DFT results

1. BaGa$_3$Rh$_2$ (P6/mmm): SevenNet-0 (machine-learned potential) (remark: without LO-TO splitting) ω$_{max}$(Γ) 209 1/cm
2. Ag$_4$CaSb$_2$ (R$\bar{3}$m): r2SCAN meta-GGA (remark: without LO-TO splitting) ω$_{max}$(Γ) 161 1/cm